Calculated properties

clean Ni(111), ordered monolayer of the thiol C11H25NS (R-SH → RS* + ½ H2, R = 11-aminoundecyl), 4.81 molecules per nm², 1 per cell by rev-vdW-DF2 (remark: this kind of calculation missed its lab check; such tilts were far too large) => tilt of the tails from the surface normal 36 degrees